1. triclinic SnPb2MgSe4 in P-1, No. 2, bromine substituting for selenium (Br_Se) (next to 1 Mg, 3 Pb and 2 Sn), 1 out of 16: LAK (remark: doubtful: it includes the strain energy of another functional's geometry) ΔE_sub 0.13 eV
2. majindeite (Mo3Mg2O8), gallium substituting for magnesium (Ga_Mg) (6-fold site), 1 out of 4: GGA-PBEsol (remark: doubtful: this method may have relaxed the cell to another structure than the given one) ΔE_sub 2.20 eV
3. GaCr2C MAX phase, sodium substituting for chromium (Na_Cr), 1 out of 16: r²SCAN (remark: doubtful: the cells may be in different spin or electronic states, so their differences needn't come from the stated change) ΔE_sub 0.20 eV
4. 4H-SiC in P63mc, Ni substituting for Si (site 2 of 2), 1 in 16: r²SCAN ΔE_sub 4.20 eV
5. rhombohedral Co7Ti4Ge3Si3 in R3m, No. 160, nickel substituting for cobalt (Ni_Co) (12-fold site), 1 out of 14: r²SCAN+rVV10 ΔE_sub -0.03 eV
6. monoclinic Pt7Co5 in Cm, No. 8, nickel substituting for cobalt (Ni_Co) (site 4 of 5), 1 out of 15: GGA-PBEsol ΔE_sub 0.05 eV
7. tetragonal NiPtRh2 in P4/mmm, No. 123, iron substituting for platinum (Fe_Pt), 1 out of 8: GGA-PBEsol ΔE_sub 0.00 eV
8. rock-salt InP in Fm-3m, No. 225, calcium substituting for indium (Ca_In), 1 out of 16: r²SCAN ΔE_sub -1.91 eV
9. B4 ZnO, hydrogen substituting for oxygen (H_O), 1 out of 24: DFT-LDA (remark: doubtful: it includes the strain energy of another functional's geometry) ΔE_sub 4.60 eV
10. rhombohedral Sc2GeSe4 in R3m, No. 160, sulfur substituting for selenium (S_Se) (site 1 of 4), 1 out of 16: rVV10 ΔE_sub -0.20 eV
11. W3MoS3Se5 in Pm, Nb substituting for Mo, 1 in 4: HSE (remark: doubtful: it includes the strain energy of another functional's geometry) ΔE_sub -0.63 eV
12. rock-salt ScN in Fm-3m, Li substituting for Sc, 1 in 16: HSE ΔE_sub 7.05 eV
13. tetragonal ordered Mg0.75Cd0.25Te in P-4m2, No. 115, iodine substituting for tellurium (I_Te) (next to 2 Cd and 2 Mg), 1 out of 16: GGA-PBEsol ΔE_sub 0.96 eV
14. rhombohedral W2Ba3O9 in R-3c, No. 167, sodium substituting for barium (Na_Ba), 1 out of 6: r²SCAN ΔE_sub 5.41 eV
15. D03 Fe3Si, platinum substituting for silicon (Pt_Si), 1 out of 8: r²SCAN ΔE_sub 0.67 eV
16. rhombohedral InNa3Cl6 in R3, No. 146, magnesium substituting for sodium (Mg_Na) (site 3 of 3), 1 out of 9: GGA-PBEsol ΔE_sub 0.52 eV